alpha-B2O3 / rev-vdW-DF2 (remark: not checked against measurements; has imaginary modes) / harmonic formation enthalpy at 298 K relative to α-B and gaseous O2 at 1 bar -2.445 eV/atom
B2 IrAl / RPBE//rev-vdW-DF2 / heat of formation at 298 K from harmonic phonons -0.916 eV/atom
TaP (I41md) / RPBE//rev-vdW-DF2 (remark: not checked against measurements) / harmonic formation enthalpy at 298 K relative to solid Ta and black P -0.935 eV/atom
Zr3N4 (Pnma, #62) / RPBE//rev-vdW-DF2 (remark: not checked against measurements) / heat of formation at 298 K from solid zirconium and N2 gas at 1 bar, with harmonic phonons -1.360 eV/atom
B82-Zr2Al / rev-vdW-DF2 / heat of formation at 298 K from harmonic phonons -0.365 eV/atom
Rh7B3 (P6_3mc, #186) / optB88-vdW//rev-vdW-DF2 (remark: not checked against measurements) / heat of formation at 298 K from harmonic phonons -0.223 eV/atom
IrB (Cmcm, #63) / optB88-vdW//rev-vdW-DF2 (remark: not checked against measurements) / heat of formation at 298 K from harmonic phonons -0.211 eV/atom
anti-CdI2-type Ti2O (P-3m1, #164) / RPBE//rev-vdW-DF2 (remark: not checked against measurements) / heat of formation at 298 K from solid titanium and O2 gas at 1 bar, with harmonic phonons -1.656 eV/atom
rutile NiF2 (P42/mnm) / r2SCAN+rVV10//rev-vdW-DF2 (remark: not checked against measurements; open d shells are described poorly without a U) / heat of formation at 298 K from solid nickel and F2 gas at 1 bar, with harmonic phonons -2.299 eV/atom
rutile VO2 (P4_2/mnm, #136) / rev-vdW-DF2 (remark: not checked against measurements; has imaginary modes; open d shells are described poorly without a U) / heat of formation at 298 K from solid vanadium and O2 gas at 1 bar, with harmonic phonons -2.510 eV/atom
V2B3 (Cmcm) / optB88-vdW//rev-vdW-DF2 (remark: not checked against measurements) / heat of formation at 298 K from harmonic phonons -0.768 eV/atom
HfF4 (C2/c, #15) / RPBE//rev-vdW-DF2 (remark: not checked against measurements; has imaginary modes) / heat of formation at 298 K from solid hafnium and F2 gas at 1 bar, with harmonic phonons -3.541 eV/atom